Q: What does r²SCAN give for orthorhombic potassium oxalate (Pbam)?
A: The hole mass along the b-axis is 1.7 m_0, the hole effective mass along the a axis is 3.9 m_0 and the c-axis hole mass m_h,c is 14 m_0.

Q: What does r²SCAN give for monoclinic Pt4SrAs6 (C2/c)?
A: The hole band mass in a direction inclined at 27° to [100] is 0.37 m_0, the hole mass along the b-axis is 0.39 m_0 and the hole effective mass at 8° from [101] is 0.74 m_0.

Q: What does r²SCAN give for GaOF (P21/c)?
A: The m_h at 2° to [001] is 3.4 m_0, the hole mass along the b-axis is 6.3 m_0 and the m_h at 2° to the (100) plane normal is 28 m_0.

Task: estimate the r²SCAN+rVV10 result for monoclinic Cu2Ag2Cl5 (P2_1/m).
Answer: hole mass along the b-axis 0.74 m_0, hole band mass in a direction inclined at 9° to [100] 2.8 m_0 and effective hole mass along a direction tilted 9° from the normal to the a–b plane 9.9 m_0